MoGeSi (space group I4mm, #107), (110) surface, 11.5-Å-thick slab by PET-OMat-S (machine-learned potential) => γ_surf 1.66 J m⁻²
Hf2CuAl3 (space group R-3m, #166) by DFT (LDA) => density of states within about 0.4 eV of the Fermi energy 0.689 states/eV per atom
TiVGeSi3 (space group C2, #5), (100) surface, 6.3-Å-thick slab by WC => density of states within about 0.2 eV of the Fermi energy 0.704 states/eV per atom
CuPt-ordered InGaSb2, (11-20) surface, 6.8-Å-thick slab by DFT-r2SCAN => average nearest-neighbor distance 2.700 Å, separation of the film's two opposite outermost atomic planes 5.191 Å, shortest interatomic distance d_min 2.641 Å